Computed values

Calculations on the (11-20) surface of SrZn2AsSb (space group P3m1) (6.5 Å film) with GGA-PBE yield an ionisation energy of 3.82 eV. With MACE-MPA-0+D3(BJ) (machine-learned potential), we obtain for Sn2GeSiO8 (space group Pmmm, No. 47) an incompressibility of 218 GPa. Calculations on Ti_V (site 2 of 2) in a sheet of V2MoO8 (on 1 of 6 sublattice sites) with r2SCAN meta-GGA (remark: doubtful: it includes the strain energy of another functional's geometry) yield a substitution energy of 0.76 eV. Calculations on TaNbO5 (space group Pmc21) with HSE06@PBE yield a calculated electronic band gap of 4.55 eV. Calculations on HfTiSi4 (space group P2/c, No. 13) with PET-OMat-S (machine-learned potential) yield a G_VRH of 94.33 GPa and a VRH-averaged elastic modulus E of 228.9 GPa. With GGA-PBE, we obtain for Sn_Bi in R-phase bismuth iron oxide (on 1 of 6 sublattice sites) a lattice constant a of 5.573 Å, a length of lattice vector c of 14.11 Å, an average distance from the dopant site to its 6 nearest neighbors of 2.162 Å and a volumetric strain based on volume per atom of -1.244 %. With GGA-PBEsol, we obtain for AuIn4(1 0 0) surface (space group C2/m, No. 12) (slab thickness = 12.3 Å) a work function φ of 4.15 eV. With GGA-PBEsol, we obtain for the (10-10) surface of AlCu (space group R-3m) (6.3 Å film) an average nearest-neighbor distance of 2.477 Å, a separation of the film's two opposite outermost atomic planes of 5.047 Å and a min. internuclear distance of 2.452 Å.